Bi2GeO5 [Cmc21, No. 36], holes | r²SCAN + SOC | maximum PF/τ at room temperature 8.0 ×10¹⁰ W/(m K² s) | maximum PF/τ at 600 K 18 ×10¹⁰ W/(m K² s) | maximum PF/τ at 900 K 22 ×10¹⁰ W/(m K² s)
BaMg2P2O8 [R-3, No. 148], holes | r²SCAN + SOC | maximum PF/τ at room temperature 15 ×10¹⁰ W/(m K² s) | maximum PF/τ at 600 K 23 ×10¹⁰ W/(m K² s) | maximum PF/τ at 900 K 23 ×10¹⁰ W/(m K² s)
scheelite calcium tungsten oxide, holes | HSE06 + SOC | maximum PF/τ at room temperature 18 ×10¹⁰ W/(m K² s) | maximum PF/τ at 600 K 30 ×10¹⁰ W/(m K² s) | maximum PF/τ at 900 K 33 ×10¹⁰ W/(m K² s)
CaSn5Te6 [C2/m], electrons | r²SCAN + SOC (remark: The undoped crystal's own electrons and holes change the coefficient by 10 μV/K or more up to 10¹⁸ per cm³ at 600 K and up to 10¹⁹ at 900 K, and the second set's often at heavier doping and lower temperature too. Those values hang on the gap, and on giving electrons and holes the same relaxation time. r2SCAN usually makes a gap too narrow. HSE06 gives these bands a gap of 0.51 eV) | maximum PF/τ at room temperature 21 ×10¹⁰ W/(m K² s) | maximum PF/τ at 600 K 53 ×10¹⁰ W/(m K² s) | maximum PF/τ at 900 K 88 ×10¹⁰ W/(m K² s)
alpha-GeTe [R3m], electrons | r²SCAN + SOC (remark: The undoped crystal's own electrons and holes change the coefficient by 10 μV/K or more up to 10¹⁸ per cm³ at 600 K and up to 10¹⁹ at 900 K, and the second set's often at heavier doping and lower temperature too. Those values hang on the gap, and on giving electrons and holes the same relaxation time. r2SCAN usually makes a gap too narrow. HSE06 gives these bands a gap of 0.61 eV) | maximum PF/τ at room temperature 55 ×10¹⁰ W/(m K² s) | maximum PF/τ at 600 K 190 ×10¹⁰ W/(m K² s) | maximum PF/τ at 900 K 370 ×10¹⁰ W/(m K² s)
IrF3 (iridium(III) fluoride) [R-3c, No. 167], electrons | HSE06 + SOC | maximum PF/τ at room temperature 35 ×10¹⁰ W/(m K² s) | maximum PF/τ at 600 K 59 ×10¹⁰ W/(m K² s) | maximum PF/τ at 900 K 70 ×10¹⁰ W/(m K² s)
Ca2Ag3TaO6 [C2/m], electrons | r²SCAN + SOC | maximum PF/τ at room temperature 4.3 ×10¹⁰ W/(m K² s) | maximum PF/τ at 600 K 12 ×10¹⁰ W/(m K² s) | maximum PF/τ at 900 K 22 ×10¹⁰ W/(m K² s)
matlockite-type barium hydride bromide, electrons | r²SCAN + SOC | maximum PF/τ at room temperature 3.2 ×10¹⁰ W/(m K² s) | maximum PF/τ at 600 K 8.9 ×10¹⁰ W/(m K² s) | maximum PF/τ at 900 K 16 ×10¹⁰ W/(m K² s)
ZnInGaO4 (IGZO) [Cmcm, No. 63], electrons | r²SCAN + SOC | maximum PF/τ at room temperature 1.9 ×10¹⁰ W/(m K² s) | maximum PF/τ at 600 K 5.3 ×10¹⁰ W/(m K² s) | maximum PF/τ at 900 K 9.6 ×10¹⁰ W/(m K² s)
Ca4SnS5 [I4], electrons | r²SCAN + SOC | maximum power factor divided by relaxation time at room temperature with a Seebeck coefficient magnitude of at least 100 μV/K 11 ×10¹⁰ W/(m K² s)
SbAsTe3 [C2/m, No. 12], holes | r²SCAN + SOC (remark: The undoped crystal's own electrons and holes change the coefficient by 10 μV/K or more up to 10¹⁸ per cm³ at 300 K, up to 10¹⁹ at 600 K and up to 10²⁰ at 900 K, and the second set's often at heavier doping and lower temperature too. Those values, of which some even have their sign reversed, hang on the gap, and on giving electrons and holes the same relaxation time. r2SCAN usually makes a gap too narrow. HSE06 gives these bands a gap of 0.35 eV) | maximum power factor divided by relaxation time at room temperature with a Seebeck coefficient magnitude of at least 100 μV/K 7.7 ×10¹⁰ W/(m K² s)
ScY2N3 [P-3m1, No. 164], holes | HSE06 + SOC | maximum power factor divided by relaxation time at room temperature with a Seebeck coefficient magnitude of at least 100 μV/K 9.7 ×10¹⁰ W/(m K² s)